First-principles data

DFT-PBE predicts that the (100) tetragonal GdCuAs$_2$ surface (space group P4/nmm, #129) (7.9 Å thick) has a mean nearest-neighbour distance of 2.565 Å, a height difference between the highest and lowest nuclei in the film of 6.504 Å and a minimum nearest-neighbour distance of 2.348 Å. DFT-r2SCAN predicts that the (10-10) surface of cinnabar-type HgSe (space group P3121) (6.2 Å film) has a theoretical minimum vertical band gap of 1.282 eV. As measured, bulk HgSe (F-43m) has a band gap of 0.0 eV (zero-gap material). DFT-PBEsol predicts that an I-for-S substitution ($\mathrm{I_{S}}$) in tetragonal CaLa$_2$S$_4$ (space group I-42d, #122) (1 out of 16) has a theoretical largest energy gap near the Fermi level of 1.892 eV and a theoretical E$_{gap}$ (HOMO-LUMO) of 0.000 eV. As measured, undoped CaLa2S4 (Th3P4 type, I-43d) has a band gap of 2.7 eV (powder). HSE06@PBE predicts that a (100)-oriented α-CdSO4 surface (13.1 Å thick) has a theoretical energy gap of 4.6 eV.